Calculated properties

When a 2D form of Bi₅SbTe₃Se₆ is calculated with PBEsol+D3 (remark: doubtful: it includes the strain energy of another functional's geometry), the formation enthalpy is -0.2 eV per atom. Measurements on Ca3P2O8 (phase not stated) find a formation enthalpy of -4125 kJ/mol, or -3.289 eV/atom (298 K). When Ca3P2O8 (R-3m) is calculated with PBE, the formation enthalpy is -2.8 eV per atom. When SrAg₅ (#191) is calculated with revPBE (remark: doubtful: it includes the strain energy of another functional's geometry), the formation enthalpy is -0.2 eV per atom. When Sn₄S₆TeSe (#160) is calculated with r2SCAN+rVV10 (remark: doubtful: it includes the strain energy of another functional's geometry), the formation enthalpy is -0.5 eV per atom.